Calculated properties

| compound | space group | method | result |
|---|---|---|---|
| Al1 Cu1 Ni2 | Fm3̄m, #225 | r2SCAN | density 7.672 g/cm³; mean distance to the nearest neighbour 2.445 Å; lattice constant a 5.646 Å; shortest distance from Ni to another atom 2.445 Å |
| Br2 Ca1 F4 Sb1 Tl1 | C2, #5 | r2SCAN | density 4.516 g/cm³; mean distance to the nearest neighbour 2.420 Å; lattice constant a 6.406 Å; lattice constant b 11.12 Å; lattice constant c 6.277 Å; β of the conventional cell 98.17 ° |
| Ca1 P4 Ru4 Sr3 | I4mm, #107 | r2SCAN | density 4.837 g/cm³; mean distance to the nearest neighbour 2.612 Å; lattice constant a 5.674 Å; lattice constant c 17.73 Å; mean distance from Sr to its 8 nearest neighbours 3.280 Å; mean distance from Ca to its 8 nearest neighbours 3.138 Å |
| B1 In3 N2 P2 | P4̄m2, #115 | r2SCAN | density 5.507 g/cm³; mean distance to the nearest neighbour 2.134 Å; lattice constant a 3.553 Å; lattice constant c 10.63 Å; mean distance from the In site to its first shell of neighbours 2.174 Å |
| CuAl2Si | P63/mmc | r2SCAN | density 3.971 g/cm³; mean distance to the nearest neighbour 2.535 Å; lattice constant a 4.185 Å; lattice constant c 8.027 Å; mean distance from the Cu site to its 3 nearest neighbours 2.416 Å |
| CoAg3C6N6 | P-31m | r2SCAN | density 3.144 g/cm³; mean distance to the nearest neighbour 1.366 Å |
| As2 Ba1 O8 Zr1 | C2/m, #12 | HSE06 | density 4.301 g/cm³; mean distance to the nearest neighbour 1.795 Å; lattice constant a 8.758 Å; lattice constant b 5.580 Å; lattice constant c 8.008 Å; β of the conventional cell 92.55 ° |
| TaGeSb | P4/nmm | r2SCAN | density 10.90 g/cm³; mean distance to the nearest neighbour 2.758 Å; lattice constant a 3.742 Å; lattice constant c 8.166 Å; mean distance from the Ta site to its 9 nearest neighbours 2.835 Å |